Task: estimate the DFT-r2SCAN result for a substitutional Pb impurity at the Na site in RhNaFr2F6 (Fm-3m, cubic) (1 of 4 replaced).
Answer: net spin magnetization integrated over the cell 1 μB and largest atomic spin magnetic moment 0.262 μB

Task: estimate the PET-OMAD-S (machine-learned potential) result for an As dopant on a Ge site (AsGe) in LaPtGeSi (P2$_1$/m) (substituted fraction x = 1/8).
Answer: substitution energy E$_{sub}$ -0.31 eV

Task: estimate the HISS result for MgScCrS$_4$ (Imma).
Answer: calculated largest spacing between adjacent energy levels near the Fermi level 2.758 eV, calculated energy separation between the highest filled and lowest empty states 2.758 eV and largest atomic spin magnetic moment 3.008 μB

Task: estimate the MS-PBEl result for Ti$_2$Pt(100) (I4/mmm) (film thickness 6.3 Å) (remark: doubtful: it includes the strain energy of another functional's geometry).
Answer: surface energy γ 2.27 J m-2

Q: What does DFT-HSE06 give for an In dopant on an Al site (InAl) in Fe$_2$CoAl$_4$ (I4/mmm) (substituted fraction x = 1/16)?
A: The substitution energy E$_{sub}$ is 1.69 eV.

Task: estimate the HISS result for a neutral Ag-on-Cu antisite in AgCu2 (I4/mmm) (27-atom cell).
Answer: N(E) within ~0.4 eV of E$_F$ 0.205 states/eV per atom

Q: What does DFT-PBEsol give for a neutral Si antisite on the Ge site (SiGe) (next to 4 Si) in Ge$_4$Si$_9$C (Cm) (28-atom simulation cell)?
A: The mean outward displacement of first-shell atoms from the defect site is -0.037 Å and the maximum change in position of a host atom is 0.042 Å.

Q: What does DFT-r2SCAN give for a Pb dopant on an In site (PbIn) in ordered In$_{0.25}$Al$_{0.75}$P$_{0.25}$As$_{0.75}$ (Pmm2) (substituted fraction x = 1/4)?
A: The a-axis length is 4.056 Å, the b-axis lattice constant is 4.058 Å, the c is 11.58 Å, the average distance from the dopant site to its 4 nearest neighbors is 2.756 Å and the volume change per atom is 1.303 %.